Crystal & Case & Functional & Remark & Result \\
\hline
amorphous InGaZnO₄ & 96 O atoms, sample 1, generated by quenching, no defect introduced & r²SCAN & such values missed their lab check; a learned potential made the glass & mean absolute ¹⁷O quadrupolar coupling constant C_Q over all sites 3.85 MHz; mean absolute ¹⁷O quadrupolar coupling constant C_Q over the 54 sites coordinated by 3 metal atoms 4.83 MHz; mean absolute ¹⁷O quadrupolar coupling constant C_Q over the 42 sites coordinated by 4 metal atoms 2.60 MHz \\
In-Ga-Zn oxide (amorphous, 1:1:4 metal atomic ratio) & 84 O atoms, sample 2, generated by quenching, no defect introduced & r2SCAN with semicore states & such values missed their lab check; a learned potential made the glass & mean absolute ¹⁷O quadrupolar coupling constant C_Q over all sites 2.96 MHz; mean absolute ¹⁷O quadrupolar coupling constant C_Q over the 22 sites coordinated by 3 metal atoms 4.37 MHz; mean absolute ¹⁷O quadrupolar coupling constant C_Q over the 62 sites coordinated by 4 metal atoms 2.46 MHz \\
In-Ga-Zn oxide (amorphous, 1:3:2 metal atomic ratio) & in the absence of defects & HSE06 on r2SCAN geometries & such values missed their lab check; a learned potential made the glass & ¹⁷O ⟨abs(C_Q)⟩ (mean over 6 quenched cells) 4.38 MHz; average absolute oxygen-17 quadrupole coupling constant C_Q (smallest of 6 quenched samples) 4.05 MHz; average magnitude of the ¹⁷O quadrupole coupling constant C_Q, highest of 6 melt-quenched structures 4.60 MHz; scatter (1σ) of the mean size of the quadrupole coupling C_Q of ¹⁷O (over 6 quenched samples) 0.18 MHz; mean size of the quadrupole coupling C_Q of ⁶⁷Zn (mean over 6 quenched samples) 22.4 MHz; mean size of the quadrupole coupling C_Q of ⁶⁷Zn (lowest of 6 quenched samples) 20.6 MHz \\
In-Ga-Zn oxide (amorphous, 3:1:1 metal atomic ratio) & 98 O atoms, sample 1, generated by quenching, no defect introduced & HSE06 on r2SCAN geometries & such values missed their lab check; a learned potential made the glass & mean absolute ¹⁷O quadrupolar coupling constant C_Q over all sites 3.37 MHz; mean absolute ¹⁷O quadrupolar coupling constant C_Q over the 37 sites coordinated by 3 metal atoms 4.68 MHz; mean absolute ¹⁷O quadrupolar coupling constant C_Q over the 61 sites coordinated by 4 metal atoms 2.57 MHz \\
In-Ga-Zn oxide (amorphous, 5:1:3 metal atomic ratio) & 96 O atoms, sample 4, generated by quenching, no defect introduced & HSE06 on r2SCAN geometries & such values missed their lab check; a learned potential made the glass & mean absolute ¹⁷O quadrupolar coupling constant C_Q over all sites 3.24 MHz; mean absolute ¹⁷O quadrupolar coupling constant C_Q over the 28 sites coordinated by 3 metal atoms 5.09 MHz; mean absolute ¹⁷O quadrupolar coupling constant C_Q over the 68 sites coordinated by 4 metal atoms 2.48 MHz \\
amorphous In-Ga-O with In:Ga = 3:1 & 108 O atoms, sample 1, generated by quenching, no defect introduced & r²SCAN & such values missed their lab check; a learned potential made the glass & mean absolute ¹⁷O quadrupolar coupling constant C_Q over all sites 3.40 MHz; mean absolute ¹⁷O quadrupolar coupling constant C_Q over the 49 sites coordinated by 3 metal atoms 4.68 MHz; mean absolute ¹⁷O quadrupolar coupling constant C_Q over the 59 sites coordinated by 4 metal atoms 2.34 MHz \\
amorphous In-Zn oxide (In:Zn = 1:1) & defect-free & r²SCAN & such values missed their lab check; a learned potential made the glass & ¹⁷O ⟨abs(C_Q)⟩ (mean over 4 quenched cells) 2.58 MHz; average absolute oxygen-17 quadrupole coupling constant C_Q (smallest of 4 quenched samples) 2.51 MHz; average magnitude of the ¹⁷O quadrupole coupling constant C_Q, highest of 4 melt-quenched structures 2.67 MHz; scatter (1σ) of the mean size of the quadrupole coupling C_Q of ¹⁷O (over 4 quenched samples) 0.07 MHz; mean size of the quadrupole coupling C_Q of ⁶⁷Zn (mean over 4 quenched samples) 20.8 MHz; mean size of the quadrupole coupling C_Q of ⁶⁷Zn (lowest of 4 quenched samples) 18.9 MHz \\
In-Ga-Zn oxide (amorphous, 1:2:1 metal atomic ratio) & 99 O atoms, sample 1, generated by quenching, no defect introduced & LAK on r2SCAN geometries & such values missed their lab check; a learned potential made the glass & mean absolute ¹⁷O quadrupolar coupling constant C_Q over all sites 3.74 MHz; mean absolute ¹⁷O quadrupolar coupling constant C_Q over the 57 sites coordinated by 3 metal atoms 4.65 MHz; mean absolute ¹⁷O quadrupolar coupling constant C_Q over the 42 sites coordinated by 4 metal atoms 2.50 MHz \\
In-Ga-Zn oxide (amorphous, 2:1:1 metal atomic ratio) & 99 O atoms, sample 4, generated by quenching, no defect introduced & HSE06 on r2SCAN geometries & such values missed their lab check; a learned potential made the glass & mean absolute ¹⁷O quadrupolar coupling constant C_Q over all sites 3.55 MHz; mean absolute ¹⁷O quadrupolar coupling constant C_Q over the 40 sites coordinated by 3 metal atoms 4.94 MHz; mean absolute ¹⁷O quadrupolar coupling constant C_Q over the 57 sites coordinated by 4 metal atoms 2.63 MHz \\
amorphous Ga₂O₃ & 108 O atoms, sample 2, generated by quenching, no defect introduced & HSE06 on r2SCAN geometries & such values missed their lab check; a learned potential made the glass & mean absolute ¹⁷O quadrupolar coupling constant C_Q over all sites 5.14 MHz; mean absolute ¹⁷O quadrupolar coupling constant C_Q over the 3 sites coordinated by 2 metal atoms 5.59 MHz; mean absolute ¹⁷O quadrupolar coupling constant C_Q over the 93 sites coordinated by 3 metal atoms 5.46 MHz; mean absolute ¹⁷O quadrupolar coupling constant C_Q over the 12 sites coordinated by 4 metal atoms 2.61 MHz \\
In-Ga-Zn oxide (amorphous, 3:1:2 metal atomic ratio) & 96 O atoms, sample 5, generated by quenching, no defect introduced & LAK on r2SCAN geometries & such values missed their lab check; a learned potential made the glass & mean absolute ¹⁷O quadrupolar coupling constant C_Q over all sites 3.26 MHz; mean absolute ¹⁷O quadrupolar coupling constant C_Q over the 45 sites coordinated by 3 metal atoms 4.36 MHz; mean absolute ¹⁷O quadrupolar coupling constant C_Q over the 51 sites coordinated by 4 metal atoms 2.28 MHz \\
In-Ga-Zn oxide (amorphous, 5:1:6 metal atomic ratio) & 90 O atoms, sample 1, generated by quenching, no defect introduced & r²SCAN & such values missed their lab check; a learned potential made the glass & mean absolute ¹⁷O quadrupolar coupling constant C_Q over all sites 2.89 MHz; mean absolute ¹⁷O quadrupolar coupling constant C_Q over the 17 sites coordinated by 3 metal atoms 3.97 MHz; mean absolute ¹⁷O quadrupolar coupling constant C_Q over the 72 sites coordinated by 4 metal atoms 2.66 MHz \\
In-Ga-Zn oxide (amorphous, 3:2:1 metal atomic ratio) & 102 O atoms, sample 2, generated by quenching, no defect introduced & r²SCAN & such values missed their lab check; a learned potential made the glass & mean absolute ¹⁷O quadrupolar coupling constant C_Q over all sites 3.79 MHz; mean absolute ¹⁷O quadrupolar coupling constant C_Q over the 55 sites coordinated by 3 metal atoms 4.83 MHz; mean absolute ¹⁷O quadrupolar coupling constant C_Q over the 46 sites coordinated by 4 metal atoms 2.61 MHz \\
amorphous In-Ga-Zn oxide (In:Ga:Zn = 1:4:1) & 102 O atoms, defect-free, quenched sample 2 & LAK on r2SCAN geometries & such values missed their lab check; a learned potential made the glass & mean absolute ¹⁷O quadrupolar coupling constant C_Q over all sites 4.20 MHz; mean absolute ¹⁷O quadrupolar coupling constant C_Q over the 74 sites coordinated by 3 metal atoms 4.69 MHz; mean absolute ¹⁷O quadrupolar coupling constant C_Q over the 27 sites coordinated by 4 metal atoms 2.82 MHz \\
amorphous In-Zn oxide (In:Zn = 1:2) & 84 O atoms, defect-free, quenched sample 1 & HSE06 on r2SCAN geometries & such values missed their lab check; a learned potential made the glass & mean absolute ¹⁷O quadrupolar coupling constant C_Q over all sites 2.63 MHz; mean absolute ¹⁷O quadrupolar coupling constant C_Q over the 9 sites coordinated by 3 metal atoms 4.16 MHz; mean absolute ¹⁷O quadrupolar coupling constant C_Q over the 72 sites coordinated by 4 metal atoms 2.44 MHz; mean absolute ¹⁷O quadrupolar coupling constant C_Q over the 3 sites coordinated by 5 metal atoms 2.64 MHz \\
amorphous In-Zn oxide (In:Zn = 1:3) & 81 O atoms, defect-free, quenched sample 4 & r2SCAN with semicore states & such values missed their lab check; a learned potential made the glass & mean absolute ¹⁷O quadrupolar coupling constant C_Q over all sites 2.37 MHz; mean absolute ¹⁷O quadrupolar coupling constant C_Q over the 6 sites coordinated by 3 metal atoms 3.64 MHz; mean absolute ¹⁷O quadrupolar coupling constant C_Q over the 71 sites coordinated by 4 metal atoms 2.29 MHz; mean absolute ¹⁷O quadrupolar coupling constant C_Q over the 4 sites coordinated by 5 metal atoms 1.92 MHz \\